Crystal  Symmetry  System  Theory  Result
PtCoGeSi  Pm  +3% isotropic strain within the (100) plane  PET-OMAD-S (machine-learned potential)  energy relative to the unstrained cell 18.29 meV/atom; mean in-plane stress, positive in tension 6.922 GPa
Ti6CN5  P2/m  +3% strain applied along the [010] axis  PBEsol  energy relative to the unstrained cell 11.58 meV/atom; uniaxial stress, positive in tension 13.34 GPa